First-principles data

A dilute Cu impurity in Co10AlB3 [Fm-3m] was studied in DFT (r2SCAN), where its ΔH_sol(Cu) equals 0.41 eV, its solution energy of Cu at the solubility limit equals 0.41 eV, its volume change per Cu solute atom equals 1.1 Å³ and its change in heat of solution ΔH_sol on going from the elemental reference to saturation equals 0.00 eV.
A dilute Cu solute in Mn2Co3IrSi2 [P-4m2] was studied in DFT (r2SCAN), where its ΔH_sol(Cu) equals 0.81 eV, its solution energy of Cu at the solubility limit equals 0.81 eV, its volume change per Cu solute atom equals 4.8 Å³ and its change in heat of solution ΔH_sol on going from the elemental reference to saturation equals 0.00 eV.
A dilute Cu impurity in Hf3VC4 [C2/m] was studied in DFT (r2SCAN), where its ΔH_sol(Cu) equals 1.93 eV, its solution energy of Cu at the solubility limit equals 1.93 eV, its volume change per Cu solute atom equals 9.6 Å³ and its change in heat of solution ΔH_sol on going from the elemental reference to saturation equals 0.00 eV.
Within DFT (r2SCAN), a dilute Cu solute in Ti3TaN2 [Cmcm] is found to have a ΔH_sol(Cu) of 2.43 eV, a solution energy of Cu at the solubility limit of 2.45 eV, a volume change per Cu solute atom of -3.4 Å³ and a change in heat of solution ΔH_sol on going from the elemental reference to saturation of 0.02 eV.
A dilute Cu impurity in Hf4C3N [Pm-3m] was studied in DFT (r2SCAN), where its ΔH_sol(Cu) equals 2.04 eV, its solution energy of Cu at the solubility limit equals 2.17 eV, its volume change per Cu solute atom equals 8.8 Å³ and its change in heat of solution ΔH_sol on going from the elemental reference to saturation equals 0.13 eV.
A dilute Cu impurity in Sc3Hf4N8 [C2/m] was studied in DFT (r2SCAN), where its ΔH_sol(Cu) equals 1.62 eV, its solution energy of Cu at the solubility limit equals 1.62 eV, its volume change per Cu solute atom equals 2.5 Å³ and its change in heat of solution ΔH_sol on going from the elemental reference to saturation equals 0.00 eV.
Within DFT (r2SCAN), a dilute Cu impurity in MgTi4C2N3 [R-3m] is found to have a ΔH_sol(Cu) of 3.44 eV, a solution energy of Cu at the solubility limit of 3.55 eV, a volume change per Cu solute atom of 1.7 Å³ and a change in heat of solution ΔH_sol on going from the elemental reference to saturation of 0.11 eV.
A dilute Cu solute in Ti3WC4 [P63/mmc] was studied in DFT (r2SCAN), where its ΔH_sol(Cu) equals 3.22 eV, its solution energy of Cu at the solubility limit equals 3.22 eV, its volume change per Cu solute atom equals 9.3 Å³ and its change in heat of solution ΔH_sol on going from the elemental reference to saturation equals 0.00 eV.
A dilute Cu solute in CaZr3C2N2 [R-3m] was studied in DFT (r2SCAN), where its ΔH_sol(Cu) equals 2.46 eV, its solution energy of Cu at the solubility limit equals 2.71 eV, its volume change per Cu solute atom equals 10.9 Å³ and its change in heat of solution ΔH_sol on going from the elemental reference to saturation equals 0.25 eV.
A dilute Cu impurity in AlB2-type HfB2 was studied in DFT (r2SCAN), where its ΔH_sol(Cu) equals 0.87 eV, its solution energy of Cu at the solubility limit equals 1.14 eV, its volume change per Cu solute atom equals 9.3 Å³ and its change in heat of solution ΔH_sol on going from the elemental reference to saturation equals 0.27 eV.
A dilute Cu solute in Tc3Si [P42/n] was studied in DFT (r2SCAN), where its ΔH_sol(Cu) equals 0.63 eV, its solution energy of Cu at the solubility limit equals 0.63 eV, its volume change per Cu solute atom equals -2.3 Å³ and its change in heat of solution ΔH_sol on going from the elemental reference to saturation equals 0.00 eV.
A dilute Cu solute in Hf7Mo9Si8 [Pm] was studied in DFT (r2SCAN), where its ΔH_sol(Cu) equals 0.48 eV, its solution energy of Cu at the solubility limit equals 0.48 eV, its volume change per Cu solute atom equals -3.2 Å³ and its change in heat of solution ΔH_sol on going from the elemental reference to saturation equals 0.00 eV.
A dilute Cu impurity in HfTaC [P3m1] was studied in DFT (r2SCAN), where its ΔH_sol(Cu) equals 2.35 eV, its solution energy of Cu at the solubility limit equals 2.56 eV, its volume change per Cu solute atom equals 11.5 Å³ and its change in heat of solution ΔH_sol on going from the elemental reference to saturation equals 0.21 eV.
Within DFT-PBEsol, a dilute Cu impurity in Ti7C6 [R-3] is found to have a ΔH_sol(Cu) of 2.86 eV, a solution energy of Cu at the solubility limit of 2.86 eV, a volume change per Cu solute atom of 8.9 Å³ and a change in heat of solution ΔH_sol on going from the elemental reference to saturation of 0.00 eV.
Within DFT (r2SCAN), a dilute Cu impurity in Zr3Ta8C7 [P-3m1] is found to have a ΔH_sol(Cu) of 3.07 eV, a solution energy of Cu at the solubility limit of 3.10 eV, a volume change per Cu solute atom of 8.3 Å³ and a change in heat of solution ΔH_sol on going from the elemental reference to saturation of 0.04 eV.
Within DFT (r2SCAN), a dilute Cu solute in Ti8C2N5 [P41212] is found to have a ΔH_sol(Cu) of 2.99 eV, a solution energy of Cu at the solubility limit of 2.99 eV, a volume change per Cu solute atom of -0.2 Å³ and a change in heat of solution ΔH_sol on going from the elemental reference to saturation of 0.00 eV.
A dilute Cu solute in W4CoNiB4 [Pmmm] was studied in DFT (r2SCAN), where its ΔH_sol(Cu) equals 0.49 eV, its solution energy of Cu at the solubility limit equals 0.49 eV, its volume change per Cu solute atom equals 1.4 Å³ and its change in heat of solution ΔH_sol on going from the elemental reference to saturation equals 0.00 eV.
A dilute Cu impurity in Hf5B6 [Cmmm] was studied in DFT (r2SCAN), where its ΔH_sol(Cu) equals 0.99 eV, its solution energy of Cu at the solubility limit equals 1.45 eV, its volume change per Cu solute atom equals 9.2 Å³ and its change in heat of solution ΔH_sol on going from the elemental reference to saturation equals 0.46 eV.
Within DFT (r2SCAN), a dilute Cu impurity in ZrN [P63/mmc] is found to have a ΔH_sol(Cu) of 1.75 eV, a solution energy of Cu at the solubility limit of 1.75 eV, a volume change per Cu solute atom of -2.1 Å³ and a change in heat of solution ΔH_sol on going from the elemental reference to saturation of 0.00 eV.
Within DFT (r2SCAN), a dilute Cu impurity in Ti4NbC4N [I4/m] is found to have a ΔH_sol(Cu) of 2.88 eV, a solution energy of Cu at the solubility limit of 2.88 eV, a volume change per Cu solute atom of 8.6 Å³ and a change in heat of solution ΔH_sol on going from the elemental reference to saturation of 0.00 eV.
Within DFT (r2SCAN), a dilute Cu impurity in WMo4Si3 [I4/mcm] is found to have a ΔH_sol(Cu) of 0.47 eV, a solution energy of Cu at the solubility limit of 0.47 eV, a volume change per Cu solute atom of 0.3 Å³ and a change in heat of solution ΔH_sol on going from the elemental reference to saturation of 0.00 eV.
Within DFT (r2SCAN), a dilute Cu solute in HfWC2 [R3m] is found to have a ΔH_sol(Cu) of 3.18 eV, a solution energy of Cu at the solubility limit of 3.18 eV, a volume change per Cu solute atom of 9.6 Å³ and a change in heat of solution ΔH_sol on going from the elemental reference to saturation of 0.00 eV.
Within DFT (r2SCAN), a dilute Cu impurity in Hf3ZrC4 [Pm-3m] is found to have a ΔH_sol(Cu) of 2.46 eV, a solution energy of Cu at the solubility limit of 2.48 eV, a volume change per Cu solute atom of 10.0 Å³ and a change in heat of solution ΔH_sol on going from the elemental reference to saturation of 0.03 eV.
A dilute Cu impurity in delta′-Ti2N was studied in DFT (r2SCAN), where its ΔH_sol(Cu) equals 2.74 eV, its solution energy of Cu at the solubility limit equals 2.86 eV, its volume change per Cu solute atom equals -1.4 Å³ and its change in heat of solution ΔH_sol on going from the elemental reference to saturation equals 0.12 eV.